Computed values

added bromine atom in amorphous Ta$_{36}$Si$_{14}$N$_{50}$, in one cell, at the highest saddle of the easiest endless path, with nearby atoms Si 2.30, Ta 2.48, N 2.53, Ta 2.60, N 2.63, Ta 2.70, Ta 3.01 Å away, without zero-point energy | PBEsol on rescaled r2SCAN geometries (remark: not checked against measurements; a most stable site has a host atom moved to another place, and a lower one may have been missed; for H in metallic glasses such barriers are mostly above the measured ones; a learned potential made the glass) | diffusion barrier: 4.22 eV